DFT results

- third transition state in the aqueous cleavage of the Si-H bond of SiH(GeH3)F-H (a cluster model of SiGe) by OH⁻, 3 further explicit waters, etchant at 1 mol/L, associative path; at this point: H transfer: ωB97M-V/SMD//B3LYP-D4 central Si atomic charge (IAO) 1.31 e, intrinsic atomic orbital (IAO) charge of the departing hydrogen -0.39 e
- β-silicon nitride, C at the Si position next to a missing Si atom (C<sub>Si</sub>–v<sub>Si</sub>), charge 0, spin 1, about C1 symmetry, nucleus: Si with 4 N at 1.70 to 1.80 Å, 1.7 Å from the atom with the most spin: DD-PBE0 on HSE06 geometries (remark: the ground state is unsure) N↑ − N↓ in the atom's Voronoi cell 0.003 electrons
- gold (Fm-3m), pure shear stress on the (111) plane in the [-1-12] direction: r²SCAN (remark: not checked against measurements; approximate; only a few wavevectors were tested) critical true stress σ<sub>c</sub> (elastic instability occurs first) 1.34 GPa, engineering shear strain at the onset of instability 8.7 %
- Rh(211)-mediated conversion of the SiOC(CH<sub>3</sub>)(CHC(CH<sub>3</sub>)(O)) adsorbate to acetylacetonate and Si adspecies, acac: acetylacetonate: rev-vdW-DF2 breaking O-Si bond distance at the TS 2.91 Å, magnitude of the imaginary frequency at the transition state in the rigid-slab approximation 47 cm^-1, net QTAIM charge on the adsorbate in the transition state 0.18 e, E<sub>ZPE</sub>(TS) − E<sub>ZPE</sub>(IS) -0.03 eV
- a-Ta<sub>2</sub>O<sub>5</sub> with a surface OH coverage of 4.7 per nm², full inhibitor layer of bis(dimethylamino)dimethylsilane (bound by SiMe2(NMe2)2 + H* → SiC4H12N* + C2H7N), 1.27 nm² periodic slab, molecular surface concentration 3.1 nm⁻²: r2SCAN+rVV10 (remark: one patch of a glass that a learned potential made; the slab has a lower form) maximum gap diameter in the layer after loss of its most weakly bound molecule 3.5 Å, θ<sub>vdW</sub> 0.97, widest opening diameter 0.6 Å, mean h<sub>top</sub> of the molecules, measured from the surface 4.3 Å
- gas-phase dissociation Te(NMe2)(OH)⁻ → Te(OH)⁻ + NMe2: ωB97M-V//ωB97X-D3(BJ) (remark: not checked against measurements) energy change on dissociation at 0 K 0.80 eV
- a-InGaZnO<sub>4</sub> (cooling rate 3 K/ps), O atom (bonded to 4 In and 1 Zn at 2.09 to 2.37 Å), pristine structure from quench run 7: r²SCAN (remark: such values missed their lab check; a learned potential made the glass; the sign means little, as η is near 1) ¹⁷O C_Q 0.75 MHz, asymmetry parameter η of the electric field gradient tensor 0.91
- the reaction Mo(NH3)(CO)5* → Mo(NH3)(CO)4* + CO* on Mo/N-terminated β-Mo2N(001): rev-vdW-DF2 (remark: an earlier saddle may be higher; the saddle is mainly another motion than the bond's breaking) breaking Mo-O bond distance at the TS 2.74 Å, magnitude of the imaginary frequency at the transition state in the rigid-slab approximation 79 cm^-1, net QTAIM charge on the adsorbate in the transition state -2.50 e, E<sub>ZPE</sub>(TS) − E<sub>ZPE</sub>(IS) -0.02 eV